Calculated properties

YScTa₂O₈ (yttrium scandium tantalum oxide) (P2) by DFT-LDA (remark: doubtful: it includes the strain energy of another functional's geometry) -> ΔEf -3.58 eV atom⁻¹
ordered Li₃As₀.₅Sb₀.₅ (P-6m2) by DFT (PBEsol) -> ΔEf -0.65 eV atom⁻¹